Simulation summary

N on O's site next to Si on Hf's site in monoclinic HfO2 (P21/c) (charge +2, spin 1/2, on the O site with 3 Hf at a mean 2.08 Å, about C1 symmetry, nucleus: O with 1 Si at 1.71 Å and 2 Hf at 2.15 to 2.19 Å, 2.38 Å from the atom with the most spin) was studied in HSE06, where its Fermi contact hyperfine coupling a_iso of ¹⁷O equals -23.9 MHz, its ¹⁷O axial hyperfine parameter b with A∥ = a + 2b equals -6.86 MHz, its ¹⁷O quadrupole coupling constant equals -3.82 MHz, its EFG asymmetry (V_xx − V_yy)/V_zz equals 0.28, its spin density integrated over the atom's Voronoi cell equals 0.040 electrons and its l = 0 projected spin population in the atom's PAW sphere equals 0.003 electrons.
A substitutional iridium impurity at the silicon site (Ir_Si) in α-quartz SiO2 (charge -3, spin 1, about C1 symmetry, nucleus: O with 1 Si at 1.56 Å and 1 Ir at 2.18 Å, 2.18 Å from the atom with the most spin) was studied in PBEsol on HSE06 geometries (remark: the ground state is unsure), where its Fermi contact hyperfine coupling a_iso of ¹⁷O equals -57.6 MHz, its ¹⁷O axial hyperfine parameter b with A∥ = a + 2b equals -9.90 MHz, its ¹⁷O quadrupole coupling constant equals -4.03 MHz and its spin density integrated over the atom's Voronoi cell equals 0.175 electrons.
A substitutional carbon impurity at the aluminum site (C_Al) in α-Al2O3 (charge +3, spin 1, about C1 symmetry, nucleus: O with 4 Al at 1.87 to 2.06 Å, 2.44 Å from the atom with the most spin) was studied in r2SCAN on HSE06 geometries (remark: in a test radical the isotropic part was over 25% off the all-electron value), where its Fermi contact hyperfine coupling a_iso of ¹⁷O equals -15.0 MHz and its ¹⁷O axial hyperfine parameter b with A∥ = a + 2b equals -15.6 MHz.